First-principles data

Q: What does PET-OMat-S (machine-learned potential) give for the (110) surface of HfTaC₂ (hafnium tantalum carbide) in P4/mmm (thickness t = 6.8 Å)?
A: The surface energy is 1.5 J/m².

Task: estimate the r2SCAN meta-GGA result for a lead dopant on a titanium site in TiS (titanium(II) sulfide) in P6₃/mmc (1/18 substitution).
Answer: density of states within about 0.4 eV of the Fermi level 0.672 states/eV per atom

Q: What does DFT-LDA give for the (112̄0) surface of HfSe (hafnium selenide) in P6̄m2 (thickness t = 7.0 Å)?
A: The work function is 3.9 eV.

Q: What does r2SCAN meta-GGA give for a neutral bismuth monovacancy in rhombohedral BFO in R3c (30-atom simulation cell)?
A: The net spin moment of the cell is 1 μB and the largest spin moment on one atom is 3.718 μB.

Q: What does vdW-DF-C09 give for the (111) surface of L12 Ni3Fe in Pm-3m (4.1 Å film)?
A: The density of states within about 0.2 eV of the Fermi level is 1.235 states/eV per atom, the spin polarisation near the Fermi level is -67.87 % and the largest spin moment on one atom is 2.859 μB.

Q: What does PBE+D3(BJ) give for a sheet of HfNBr in Pmmn (2 layers)?
A: The electron affinity is 4.0 eV.

Task: estimate the rSCAN result for a 2D form of ordered FeS₀.₅Te₀.₂₅Se₀.₂₅ (remark: doubtful: it includes the strain energy of another functional's geometry).
Answer: energy of mixing from Fe2SSe and Fe2STe as such sheets -1.684 meV/atom

Q: What does GGA-PBEsol give for an arsenic dopant on a germanium site in Ti₃Co₃Ge₂Si in P6̄2m (dopant: As, 25%)?
A: The density of states within about 0.4 eV of the Fermi level is 0.788 states/eV per atom and the spin polarisation near the Fermi level is -0.40 %.